Simulation summary

[HSE06 (relaxed in HSE06)] hydrogen interstitial defect in amorphous In-Hf-Zn oxide of metal composition In:Hf:Zn = 3:1:2, 145-atom sample no. 3 (remark: a learned potential made the glass; the activation energy is too high, to judge by measurements on In-Ga-Zn oxides): activation energy for long-range migration out of the deepest trap site, charge +1 = 1.26 eV
[r2SCAN] hydrogen interstitial defect in amorphous In-Si-Zn oxide of metal composition In:Si:Zn = 3:1:2, 145-atom sample no. 6 (remark: a learned potential made the glass; the activation energy is too high, to judge by measurements on In-Ga-Zn oxides): activation energy for long-range migration out of the deepest trap site, charge +1 = 1.12 eV
[HSE06] interstitial hydrogen in amorphous indium germanium oxide (In:Ge = 5:1), 155-atom sample no. 6 (remark: a learned potential made the glass; the activation energy is too high, to judge by measurements on In-Ga-Zn oxides): activation energy for long-range migration out of the deepest trap site, charge +1 = 1.23 eV
[r2SCAN] hydrogen interstitial defect in amorphous In-Sn-Zn oxide of metal composition In:Sn:Zn = 1:1:1, 150-atom sample no. 6 (remark: a learned potential made the glass; the activation energy is too high, to judge by measurements on In-Ga-Zn oxides): activation energy for long-range migration out of the deepest trap site, charge +1 = 1.36 eV
[DD-PBE0] interstitial H in amorphous In-Ga-Mg oxide (In:Ga:Mg = 1:1:1), 154-atom sample no. 2 (remark: a learned potential made the glass; the activation energy is too high, to judge by measurements on In-Ga-Zn oxides): activation energy for long-range migration out of the deepest trap site, charge +1 = 1.11 eV
[HISS] interstitial H in amorphous In2O3 (in cells of 150 atoms), 150-atom sample no. 2 (remark: a learned potential made the glass; the activation energy is too high, to judge by measurements on In-Ga-Zn oxides): activation energy for long-range migration out of the deepest trap site, charge +1 = 1.48 eV
[HSE06 (relaxed in HSE06)] missing oxygen atom in amorphous In-Ga-Zn oxide with In, Ga and Zn in the atomic ratio 3:2:1, 174-atom sample no. 6 (remark: a learned potential made the glass; not checked against measurements; corrected for the glass's own relaxation): activation energy for long-range migration out of the deepest trap site, charge +2 = 1.73 eV